Calculated properties

## rhombohedral Li4PCl (R-3m), (0001) plane strained biaxially by +1%
MACE-MPA-0 (machine-learned potential) results
strain energy Es: 1.049 meV per atom
⟨σ∥⟩ (tension positive): 0.858 GPa

## SrTiO3 (P63/mmc), +3.6% biaxial strain in the (0001) plane, other dimensions held
DFT-PBEsol results
remark: doubtful
strain energy Es: 33.36 meV per atom

## Zr4WC5 (R-3m), +1.2% uniaxial strain along [0001]
CHGNet 0.3.0 (machine-learned potential) results
strain energy Es: 1.167 meV per atom
uniaxial stress (tension positive): 2.570 GPa

## orthorhombic BaPbZr2O6 (Amm2), (001) plane strained biaxially by +2.4%
PET-OMat-S (machine-learned potential) results
strain energy Es: 13.98 meV per atom
⟨σ∥⟩ (tension positive): 6.091 GPa